Calculated properties

Formula	Space group	Case	Theory	Remark	Result	experimental value
RuIrGeSi	#99	-	DFT (PBE)	doubtful: it includes the strain energy of another functional's geometry	formation energy per atom -0.28 eV per atom	-
21R-SiC	-	-1% biaxial strain in the (0001) plane	GFN1-xTB (tight binding)	-	calculated minimum vertical band gap 2.929 eV	unstrained SiC (cubic, F-43m): smallest direct gap 6.0 eV (300 K)
Cs2LiAlH6	#225	-	HSE03	-	calculated energy gap 3.03 eV	-
CdHgZnTe3	#9	-	Stillinger-Weber (force field)	-	Hill shear modulus 17.84 GPa; polycrystalline Young's modulus (Hill) 47.33 GPa; largest normal-mode wavenumber at the simulation cell's Brillouin-zone center 259.4 cm^-1; E − E(Cm order, 71% unlike pairs) -0.032 meV/atom; νH 0.327; longitudinal acoustic velocity (polycrystalline average) 3.240 km s⁻¹	-